Task: estimate the r2SCAN result for tetragonal NiMn3 (P-4m2, No. 115).
Answer: ΔEf -0.12 eV per atom